compound  space group  theory  remark  bulk modulus [GPa]  measured
Ir2Si  Fm-3m  HSE06  -  283  -
InAl2BAs4  P3m1  MACE-MPA-0 (machine-learned potential)  -  70  -
BaSrCdSb2  Cmc21  PBEsol  -  34  -
Na5InO4  P2/m  PBEsol  -  58  -
MgAs2O6  P-31m  PET-OMAD-S (machine-learned potential)  -  138  -
Ta3NbCr2  P4/mmm  PBEsol  -  217  -
Zr3NiN  Cmcm  PBEsol  -  169  -
CaFe3ZnAl  P2/m  PET-OMat-S (machine-learned potential)  -  79  -
Ga3SeP2  Immm  PBEsol  -  91  -
Zn4Mg2Se4TeS  Cm  PBEsol  -  56  -
KO3At  R3c  PET-MAD-S 1.6 (machine-learned potential)  -  40  -
Ta10ZrV  C2/m  r2SCAN  -  184  -
Mo3Rh2Pt  P4/mmm  PBEsol  -  300  -
ordered Zn0.5Hg0.5S  I-42d  PET-MAD-S 1.6 (machine-learned potential)  -  64  -
Pb2MgS2Se  I4/mmm  PBEsol  -  56  -
Nb5Pb  Cmmm  PBEsol  -  170  -
CdMnTe2  Pmm2  MACE-MPA-0 (machine-learned potential)  not the ground state  38  Cd0.5Mn0.5Te (alloy, zincblende, F-43m): bulk modulus 40 GPa (ultrasonic)
ordered Sr0.5Ca0.5O2  C2  PBEsol  -  87  -
BeZn4Se5  I-4  PBEsol  -  68  -
ordered BaS0.2Se0.8  Immm  PBEsol  -  41  -
VPd2Ag  P4/mmm  PBEsol  -  178  -
Ca4Ga6O13  I-43m  PBEsol  -  93  -
Ba2RuH6  Fm-3m  PBEsol  -  45  -
VW3  P4/mmm  HSE06  -  301  -